First-principles data

p(2×2)-reconstructed Si(100) slab (initially adsorbate-free, tilted dimers) with F added at a surface density of 6.8 nm⁻², recoil ejection of SiF from the surface, individual trajectory after a 8.498 eV surface-normal kick toward the vacuum on SiF as a whole, linked to the slab by 3 Si–Si bonds, its Si located 1.51 Å below the uppermost atom, 1.18 nm² cell at 0 K
functional: r2SCAN molecular dynamics
ΔE_pot at 9 fs: 0.98 eV
ΔE_pot at 18.84 fs: 2.92 eV
ΔE_pot at 30.67 fs: 4.58 eV
ΔE_pot at 45.37 fs: 5.27 eV
ΔE_pot at 61.06 fs: 5.58 eV
ΔE_pot at 80.8 fs: 6.02 eV

initially bare W(110), then modified (added Cl: 1.2 per nm²), recoil ejection of Cl from the surface, kick along the outward normal to the Cl atom, which has 3 Cl-W bonds to the surface and is outermost, 0.85 nm² cell at 0 K, one trajectory after a recoil of 4.43 eV
functional: r2SCAN molecular dynamics
ΔE_pot at 10.55 fs: 0.63 eV
ΔE_pot at 23.26 fs: 1.69 eV
ΔE_pot at 38.57 fs: 2.58 eV
ΔE_pot at 54.12 fs: 3.12 eV
ΔE_pot at 77.09 fs: 3.54 eV
ΔE_pot at 103.72 fs: 3.73 eV